Relaxed structures from a DFT study of BF2 adsorbed on Rh(100)

They can include metastable forms and reference structures, such as a clean host or a free molecule. Learned potentials proposed many of the starting structures, and made any amorphous part.

A slab (BF2Rh80), relaxed in rev-vdW-DF2 with the first 48 atoms held:
83
Lattice="10.7803 0 0 0 10.7803 0 0 0 22.5" pbc="T T F"
Rh 0 0 6
Rh 2.695 0 6
Rh 5.39 0 6
Rh 8.085 0 6
Rh 0 2.695 6
Rh 2.695 2.695 6
Rh 5.39 2.695 6
Rh 8.085 2.695 6
Rh 0 5.39 6
Rh 2.695 5.39 6
Rh 5.39 5.39 6
Rh 8.085 5.39 6
Rh 0 8.085 6
Rh 2.695 8.085 6
Rh 5.39 8.085 6
Rh 8.085 8.085 6
Rh 1.347 1.347 7.906
Rh 4.043 1.347 7.906
Rh 6.738 1.347 7.906
Rh 9.433 1.347 7.906
Rh 1.347 4.043 7.906
Rh 4.043 4.043 7.906
Rh 6.738 4.043 7.906
Rh 9.433 4.043 7.906
Rh 1.347 6.738 7.906
Rh 4.043 6.738 7.906
Rh 6.738 6.738 7.906
Rh 9.433 6.738 7.906
Rh 1.347 9.433 7.906
Rh 4.043 9.433 7.906
Rh 6.738 9.433 7.906
Rh 9.433 9.433 7.906
Rh 0 0 9.811
Rh 2.695 0 9.811
Rh 5.39 0 9.811
Rh 8.085 0 9.811
Rh 0 2.695 9.811
Rh 2.695 2.695 9.811
Rh 5.39 2.695 9.811
Rh 8.085 2.695 9.811
Rh 0 5.39 9.811
Rh 2.695 5.39 9.811
Rh 5.39 5.39 9.811
Rh 8.085 5.39 9.811
Rh 0 8.085 9.811
Rh 2.695 8.085 9.811
Rh 5.39 8.085 9.811
Rh 8.085 8.085 9.811
Rh 4.043 1.345 11.739
Rh 1.354 1.352 11.734
Rh 6.732 1.352 11.734
Rh 9.433 1.352 11.735
Rh 1.345 4.041 11.734
Rh 4.043 4.043 11.731
Rh 6.74 4.041 11.734
Rh 9.433 4.044 11.732
Rh 1.346 6.739 11.734
Rh 4.043 6.738 11.732
Rh 6.74 6.739 11.734
Rh 9.433 6.737 11.732
Rh 1.354 9.428 11.733
Rh 4.043 9.436 11.739
Rh 6.731 9.428 11.733
Rh 9.433 9.428 11.735
Rh 2.69 0 13.561
Rh 5.396 0 13.562
Rh 8.117 0.001 13.573
Rh 10.749 0.001 13.573
Rh 0.01 2.704 13.558
Rh 2.699 2.695 13.556
Rh 5.386 2.695 13.556
Rh 8.075 2.704 13.558
Rh 0 5.391 13.556
Rh 2.693 5.39 13.556
Rh 5.392 5.39 13.556
Rh 8.085 5.391 13.556
Rh 0.01 8.076 13.558
Rh 2.698 8.085 13.556
Rh 5.387 8.085 13.556
Rh 8.075 8.077 13.558
B 9.432 0.015 15.363
F 9.432 1.159 16.089
F 9.432 9.666 16.108

A slab (BF2Rh80), relaxed in rev-vdW-DF2 with the first 48 atoms held:
83
Lattice="10.7803 0 0 0 10.7803 0 0 0 22.5" pbc="T T F"
Rh 0 0 6
Rh 2.695 0 6
Rh 5.39 0 6
Rh 8.085 0 6
Rh 0 2.695 6
Rh 2.695 2.695 6
Rh 5.39 2.695 6
Rh 8.085 2.695 6
Rh 0 5.39 6
Rh 2.695 5.39 6
Rh 5.39 5.39 6
Rh 8.085 5.39 6
Rh 0 8.085 6
Rh 2.695 8.085 6
Rh 5.39 8.085 6
Rh 8.085 8.085 6
Rh 1.347 1.347 7.906
Rh 4.043 1.347 7.906
Rh 6.738 1.347 7.906
Rh 9.433 1.347 7.906
Rh 1.347 4.043 7.906
Rh 4.043 4.043 7.906
Rh 6.738 4.043 7.906
Rh 9.433 4.043 7.906
Rh 1.347 6.738 7.906
Rh 4.043 6.738 7.906
Rh 6.738 6.738 7.906
Rh 9.433 6.738 7.906
Rh 1.347 9.433 7.906
Rh 4.043 9.433 7.906
Rh 6.738 9.433 7.906
Rh 9.433 9.433 7.906
Rh 0 0 9.811
Rh 2.695 0 9.811
Rh 5.39 0 9.811
Rh 8.085 0 9.811
Rh 0 2.695 9.811
Rh 2.695 2.695 9.811
Rh 5.39 2.695 9.811
Rh 8.085 2.695 9.811
Rh 0 5.39 9.811
Rh 2.695 5.39 9.811
Rh 5.39 5.39 9.811
Rh 8.085 5.39 9.811
Rh 0 8.085 9.811
Rh 2.695 8.085 9.811
Rh 5.39 8.085 9.811
Rh 8.085 8.085 9.811
Rh 1.349 1.35 11.734
Rh 4.038 1.341 11.733
Rh 6.742 1.341 11.733
Rh 9.431 1.35 11.734
Rh 1.347 4.043 11.733
Rh 4.038 4.043 11.735
Rh 6.742 4.043 11.735
Rh 9.434 4.043 11.733
Rh 1.349 6.736 11.734
Rh 4.039 6.744 11.734
Rh 6.742 6.744 11.734
Rh 9.431 6.736 11.734
Rh 1.348 9.433 11.732
Rh 4.045 9.433 11.739
Rh 6.735 9.433 11.739
Rh 9.433 9.433 11.732
Rh 0 0.002 13.556
Rh 5.39 0.006 13.562
Rh 0 2.695 13.557
Rh 2.686 2.685 13.559
Rh 5.39 2.726 13.573
Rh 8.094 2.685 13.559
Rh 0 5.39 13.557
Rh 2.686 5.4 13.558
Rh 5.39 5.358 13.574
Rh 8.094 5.4 13.558
Rh 0 8.084 13.556
Rh 2.695 8.089 13.557
Rh 5.39 8.081 13.562
Rh 8.085 8.089 13.557
Rh 2.695 10.777 13.557
Rh 8.085 10.777 13.557
B 5.39 4.04 15.365
F 4.254 4.038 16.102
F 6.527 4.038 16.101

A slab (BF2Rh80), relaxed in rev-vdW-DF2 with the first 48 atoms held:
83
Lattice="10.7803 0 0 0 10.7803 0 0 0 22.5" pbc="T T F"
Rh 0 0 6
Rh 2.695 0 6
Rh 5.39 0 6
Rh 8.085 0 6
Rh 0 2.695 6
Rh 2.695 2.695 6
Rh 5.39 2.695 6
Rh 8.085 2.695 6
Rh 0 5.39 6
Rh 2.695 5.39 6
Rh 5.39 5.39 6
Rh 8.085 5.39 6
Rh 0 8.085 6
Rh 2.695 8.085 6
Rh 5.39 8.085 6
Rh 8.085 8.085 6
Rh 1.347 1.347 7.906
Rh 4.043 1.347 7.906
Rh 6.738 1.347 7.906
Rh 9.433 1.347 7.906
Rh 1.347 4.043 7.906
Rh 4.043 4.043 7.906
Rh 6.738 4.043 7.906
Rh 9.433 4.043 7.906
Rh 1.347 6.738 7.906
Rh 4.043 6.738 7.906
Rh 6.738 6.738 7.906
Rh 9.433 6.738 7.906
Rh 1.347 9.433 7.906
Rh 4.043 9.433 7.906
Rh 6.738 9.433 7.906
Rh 9.433 9.433 7.906
Rh 0 0 9.811
Rh 2.695 0 9.811
Rh 5.39 0 9.811
Rh 8.085 0 9.811
Rh 0 2.695 9.811
Rh 2.695 2.695 9.811
Rh 5.39 2.695 9.811
Rh 8.085 2.695 9.811
Rh 0 5.39 9.811
Rh 2.695 5.39 9.811
Rh 5.39 5.39 9.811
Rh 8.085 5.39 9.811
Rh 0 8.085 9.811
Rh 2.695 8.085 9.811
Rh 5.39 8.085 9.811
Rh 8.085 8.085 9.811
Rh 1.348 1.349 11.733
Rh 4.041 1.346 11.734
Rh 6.738 1.347 11.732
Rh 9.435 1.346 11.734
Rh 1.348 4.042 11.733
Rh 4.041 4.044 11.734
Rh 6.738 4.043 11.732
Rh 9.435 4.044 11.734
Rh 1.348 6.733 11.735
Rh 4.049 6.733 11.734
Rh 6.738 6.741 11.739
Rh 9.426 6.733 11.734
Rh 1.348 9.437 11.735
Rh 4.049 9.437 11.734
Rh 6.738 9.43 11.739
Rh 9.427 9.437 11.734
Rh 2.705 0.009 13.558
Rh 5.394 0 13.557
Rh 8.082 0 13.557
Rh 10.77 0.009 13.559
Rh 0 2.695 13.557
Rh 2.695 2.695 13.557
Rh 5.389 2.695 13.556
Rh 8.087 2.695 13.556
Rh 2.705 5.381 13.558
Rh 5.394 5.39 13.557
Rh 8.082 5.39 13.557
Rh 10.77 5.381 13.559
Rh 0.032 8.085 13.574
Rh 2.664 8.085 13.574
Rh 5.385 8.085 13.562
Rh 8.091 8.085 13.562
B 1.348 8.084 15.363
F 1.346 6.946 16.098
F 1.35 9.22 16.1

A slab (BF2Rh80), relaxed in rev-vdW-DF2 with the first 48 atoms held:
83
Lattice="10.7803 0 0 0 10.7803 0 0 0 22.5" pbc="T T F"
Rh 0 0 6
Rh 2.695 0 6
Rh 5.39 0 6
Rh 8.085 0 6
Rh 0 2.695 6
Rh 2.695 2.695 6
Rh 5.39 2.695 6
Rh 8.085 2.695 6
Rh 0 5.39 6
Rh 2.695 5.39 6
Rh 5.39 5.39 6
Rh 8.085 5.39 6
Rh 0 8.085 6
Rh 2.695 8.085 6
Rh 5.39 8.085 6
Rh 8.085 8.085 6
Rh 1.347 1.347 7.906
Rh 4.043 1.347 7.906
Rh 6.738 1.347 7.906
Rh 9.433 1.347 7.906
Rh 1.347 4.043 7.906
Rh 4.043 4.043 7.906
Rh 6.738 4.043 7.906
Rh 9.433 4.043 7.906
Rh 1.347 6.738 7.906
Rh 4.043 6.738 7.906
Rh 6.738 6.738 7.906
Rh 9.433 6.738 7.906
Rh 1.347 9.433 7.906
Rh 4.043 9.433 7.906
Rh 6.738 9.433 7.906
Rh 9.433 9.433 7.906
Rh 0 0 9.811
Rh 2.695 0 9.811
Rh 5.39 0 9.811
Rh 8.085 0 9.811
Rh 0 2.695 9.811
Rh 2.695 2.695 9.811
Rh 5.39 2.695 9.811
Rh 8.085 2.695 9.811
Rh 0 5.39 9.811
Rh 2.695 5.39 9.811
Rh 5.39 5.39 9.811
Rh 8.085 5.39 9.811
Rh 0 8.085 9.811
Rh 2.695 8.085 9.811
Rh 5.39 8.085 9.811
Rh 8.085 8.085 9.811
Rh 1.348 1.347 11.732
Rh 4.045 1.349 11.734
Rh 6.737 1.347 11.733
Rh 9.431 1.349 11.734
Rh 1.348 4.045 11.739
Rh 4.036 4.038 11.733
Rh 6.738 4.038 11.736
Rh 9.44 4.038 11.734
Rh 1.348 6.735 11.739
Rh 4.036 6.743 11.733
Rh 6.738 6.742 11.736
Rh 9.44 6.742 11.734
Rh 1.348 9.433 11.732
Rh 4.045 9.431 11.734
Rh 6.738 9.434 11.733
Rh 9.431 9.431 11.734
Rh -0.001 0 13.556
Rh 2.697 0 13.556
Rh 5.39 0 13.557
Rh 8.085 0 13.557
Rh 0.005 2.695 13.557
Rh 2.692 2.695 13.557
Rh 5.38 2.686 13.559
Rh 8.095 2.685 13.558
Rh 2.701 5.39 13.561
Rh 5.422 5.39 13.572
Rh 8.053 5.39 13.575
Rh 10.776 5.39 13.562
Rh 0.005 8.085 13.557
Rh 2.692 8.085 13.557
Rh 5.38 8.095 13.559
Rh 8.095 8.095 13.559
B 6.74 5.391 15.366
F 6.738 4.254 16.101
F 6.73 6.528 16.1

A slab (BF2Rh80), relaxed in rev-vdW-DF2 with the first 48 atoms held:
83
Lattice="10.7803 0 0 0 10.7803 0 0 0 22.5" pbc="T T F"
Rh 0 0 6
Rh 2.695 0 6
Rh 5.39 0 6
Rh 8.085 0 6
Rh 0 2.695 6
Rh 2.695 2.695 6
Rh 5.39 2.695 6
Rh 8.085 2.695 6
Rh 0 5.39 6
Rh 2.695 5.39 6
Rh 5.39 5.39 6
Rh 8.085 5.39 6
Rh 0 8.085 6
Rh 2.695 8.085 6
Rh 5.39 8.085 6
Rh 8.085 8.085 6
Rh 1.347 1.347 7.906
Rh 4.043 1.347 7.906
Rh 6.738 1.347 7.906
Rh 9.433 1.347 7.906
Rh 1.347 4.043 7.906
Rh 4.043 4.043 7.906
Rh 6.738 4.043 7.906
Rh 9.433 4.043 7.906
Rh 1.347 6.738 7.906
Rh 4.043 6.738 7.906
Rh 6.738 6.738 7.906
Rh 9.433 6.738 7.906
Rh 1.347 9.433 7.906
Rh 4.043 9.433 7.906
Rh 6.738 9.433 7.906
Rh 9.433 9.433 7.906
Rh 0 0 9.811
Rh 2.695 0 9.811
Rh 5.39 0 9.811
Rh 8.085 0 9.811
Rh 0 2.695 9.811
Rh 2.695 2.695 9.811
Rh 5.39 2.695 9.811
Rh 8.085 2.695 9.811
Rh 0 5.39 9.811
Rh 2.695 5.39 9.811
Rh 5.39 5.39 9.811
Rh 8.085 5.39 9.811
Rh 0 8.085 9.811
Rh 2.695 8.085 9.811
Rh 5.39 8.085 9.811
Rh 8.085 8.085 9.811
Rh 1.347 1.347 11.732
Rh 4.045 1.346 11.734
Rh 6.738 1.349 11.733
Rh 9.431 1.346 11.734
Rh 1.347 4.043 11.732
Rh 4.045 4.044 11.734
Rh 6.738 4.042 11.732
Rh 9.431 4.044 11.734
Rh 1.347 6.741 11.739
Rh 4.037 6.733 11.734
Rh 6.738 6.733 11.735
Rh 9.439 6.734 11.735
Rh 1.347 9.43 11.739
Rh 4.036 9.437 11.734
Rh 6.738 9.437 11.735
Rh 9.439 9.437 11.734
Rh 0.004 0 13.557
Rh 2.691 0 13.557
Rh 5.38 0.009 13.558
Rh 8.095 0.009 13.559
Rh 2.697 2.695 13.556
Rh 5.39 2.695 13.557
Rh 8.085 2.695 13.557
Rh 10.779 2.695 13.556
Rh 0.004 5.39 13.557
Rh 2.691 5.39 13.557
Rh 5.38 5.381 13.558
Rh 8.095 5.381 13.559
Rh 2.7 8.085 13.562
Rh 5.421 8.085 13.574
Rh 8.053 8.085 13.574
Rh 10.775 8.085 13.562
B 6.732 8.085 15.365
F 6.733 6.95 16.103
F 6.733 9.223 16.098
